| Crystal | System | Method | Remark | Result |
|---|---|---|---|---|
| amorphous Ga-Zn oxide (Ga:Zn = 5:1) | O atom (neighbours Ga at 1.81 Å (which has 4 O), Ga at 1.91 Å (3 O), Zn at 1.94 Å (4 O); 3.16 Å from the defect) at an O vacancy (charge 0; the missing O was bonded to 3 Ga; nearest metals Ga at 1.6 Å, Ga at 1.6 Å, Ga at 2.9 Å, Zn at 3.7 Å and Ga at 3.7 Å), 1 eV broadening, energy scale calibrated to ZnO's measured peak | r²SCAN with half a core hole | such values missed their lab check; a learned potential made the glass | onset of the O K-edge absorption (where the cross-section reaches 0.25 Mb) 532.44 eV; centroid of the O K-edge absorption (over 528 to 548 eV) 539.18 eV; peak energy of the O K-edge absorption (1st of 2 peaks) 535.5 eV; peak energy of the O K-edge absorption (2nd of 2 peaks) 538.6 eV |
| amorphous ternary oxide containing gallium and zinc in a mole ratio of 1 to 5 | O atom (neighbours Zn at 1.90 Å (which has 4 O), Zn at 1.96 Å (4 O), Zn at 1.97 Å (4 O), Zn at 2.03 Å (4 O)), no defects, quench #4, broadening = 1 eV, energy calibrated to expt. ZnO peak | r²SCAN with half a core hole | such values missed their lab check; a learned potential made the glass | onset of the O K-edge absorption (where the cross-section reaches 0.25 Mb) 531.97 eV; centroid of the O K-edge absorption (over 528 to 548 eV) 539.10 eV; peak energy of the O K-edge absorption (1st of 3 peaks) 534.5 eV; peak energy of the O K-edge absorption (2nd of 3 peaks) 536.4 eV; peak energy of the O K-edge absorption (3rd of 3 peaks) 538.7 eV |
| amorphous In-Ga oxide (In:Ga = 1:2) | O atom (neighbours Ga at 1.83 Å (which has 4 O), In at 2.10 Å (5 O), In at 2.26 Å (5 O)), defect-free, quenched sample 4, 1 eV broadening, energy scale calibrated to ZnO's measured peak | LAK with a full core hole on r²SCAN geometries | such values missed their lab check; a learned potential made the glass | onset of the O K-edge absorption (where the cross-section reaches 0.25 Mb) 532.08 eV; centroid of the O K-edge absorption (over 528 to 548 eV) 537.95 eV; peak energy of the O K-edge absorption (1st of 3 peaks) 533.5 eV; peak energy of the O K-edge absorption (2nd of 3 peaks) 535.6 eV; peak energy of the O K-edge absorption (3rd of 3 peaks) 544.7 eV |
| amorphous ternary oxide containing indium and zinc in a mole ratio of 1 to 2 | O atom (neighbours Zn at 1.93 Å (which has 4 O), Zn at 2.05 Å (4 O), Zn at 2.05 Å (4 O), Zn at 2.10 Å (5 O)), lower-energy rearrangement of defect-free quenched sample 3, with a broadening of 1 eV, photon energies calibrated to the peak measured for ZnO | r²SCAN with a full core hole | such values missed their lab check; a learned potential made the glass | onset of the O K-edge absorption (where the cross-section reaches 0.25 Mb) 531.69 eV; centroid of the O K-edge absorption (over 528 to 548 eV) 538.69 eV; peak energy of the O K-edge absorption (1st of 2 peaks) 534.1 eV; peak energy of the O K-edge absorption (2nd of 2 peaks) 546.2 eV |